low-density amorphous InGaZnO4 (5.53 g/cm³), Zn atom (with a share of the trapped electrons; neighbours O at 1.94, 2.11 and 2.11 Å; nearest metal In at 2.57 Å; 3.01 Å from the defect) at interstitial H (charge -1; as a hydroxyl; nearest metals Ga at 2.4 Å, Zn at 2.5 Å, Ga at 2.7 Å, In at 2.9 Å and Zn at 3.0 Å) by r²SCAN (remark: not checked against measurements; a learned potential made the glass; metals trap two of the electrons, and in HSE06 such forms are almost never as stable as charge +1; includes a lasting rearrangement of the glass; without the cell's charged background, about 0.2 eV higher per unit of positive charge; with the core hole its sign may differ) → initial-state contribution to the Zn 1s binding energy shift from the average over Zn atoms in the defect-free film 0.50 eV, defect-induced initial-state shift in the Zn 1s binding energy of the same atom 0.29 eV